Computed values

AM05 predicts that NiAs-type CuSn has a calculated band gap of 0.00 eV. PBEsol predicts that the (110) facet of AlFeCrHf (F$\bar{4}$3m, no. 216) (slab thickness = 6.5 Å) has a calculated band gap of 0.00 eV. HSE06 predicts that the (100) facet of ZnEuSbF (P4/nmm, no. 129) (slab thickness = 8.5 Å) has a calculated band gap of 0.97 eV. PBEsol predicts that InGa$_4$AsP$_4$ (C2, no. 5) has a calculated band gap of 1.04 eV. HISS gives Al$_3$W$_6$NbTa$_2$ (Immm, no. 71) (remark: doubtful: it relaxed to a cell whose proportions differ from the given one's by over 8%) a calculated band gap of 0.00 eV. HSE12s predicts that the (100) facet of FeScSi (P4/nmm, no. 129) (slab thickness = 5.8 Å) has a calculated band gap of 0.00 eV. HISS predicts that Ti3Pt2PdZn2Al (Amm2) has a calculated band gap of 0.00 eV. rev-vdW-DF2 gives a (101) film of YAuBi2 (about 8 Å thick ({112} on the underlying tetragonal axes)) a calculated band gap of 0.00 eV. PBEsol predicts that the (10$\bar{1}$0) facet of TlHf$_2$C MAX phase (slab thickness = 11.5 Å) has a calculated band gap of 0.00 eV. r2SCAN+D3(BJ) gives Hf2Pt3 (I4/mmm) a calculated band gap of 0.00 eV. HSE06 gives MgGeSbAs (I2$_1$2$_1$2$_1$, no. 24) a calculated band gap of 0.98 eV. PBEsol predicts that the (110) facet of NiPt$_2$Co (Pmm2, no. 25) (slab thickness = 4.3 Å) has a calculated band gap of 0.00 eV. r2SCAN+rVV10 gives the (10$\bar{1}$1) facet of RaAs$_2$O$_6$ (P$\bar{3}$1m, no. 162) (slab thickness = 3.5 Å) a calculated band gap of 4.40 eV. HSE06 gives the (001) facet of Bi$_2$Ir (C2/m, no. 12) (slab thickness = 17.5 Å) a calculated band gap of 0.00 eV. Experiment gives bulk Bi2Ir (phase not stated) a band gap of 0 eV (a metal, no gap). PBEsol predicts that the (10$\bar{1}$0) facet of Cu$_2$NiPd (R$\bar{3}$m, no. 166) (slab thickness = 4.5 Å) has a calculated band gap of 0.00 eV. HSE06 gives the (110) facet of Mo$_5$V$_4$ (I4/mmm, no. 139) (slab thickness = 19.4 Å) a calculated band gap of 0.00 eV. HSE06 predicts that the (11$\bar{2}$0) facet of Y$_2$SSeH$_2$ (P$\bar{3}$m1, no. 164) (slab thickness = 7.5 Å) has a calculated band gap of 2.86 eV. PBEsol predicts that the (11$\bar{2}$0) facet of K$_2$RbCs$_3$Sb$_2$ (P3m1, no. 156) (slab thickness = 12.3 Å) has a calculated band gap of 0.23 eV. r2SCAN predicts that PbSn$_3$Rh$_2$ (Fmm2, no. 42) has a calculated band gap of 0.00 eV. SG4 gives CaLa3Pt2 (Pmc21) a calculated band gap of 0.00 eV. HSE06 gives MoTi$_5$ (Cmmm, no. 65) a calculated band gap of 0.00 eV. r2SCAN gives a film with its surfaces parallel to the (110) planes of PtNb$_4$Ta$_5$ (around 9 Å thick, {110} surface in the parent cubic setting) a calculated band gap of 0.00 eV. HISS gives the (110) facet of CrSi (P4/nmm, no. 129) (slab thickness = 10.6 Å) a calculated band gap of 0.00 eV. In experiments on bulk CrSi (P213), the band gap is 0 eV (metallic, no gap). HSE06 predicts that the (100) facet of AuY (Cmcm, no. 63) (slab thickness = 11.1 Å) has a calculated band gap of 0.00 eV.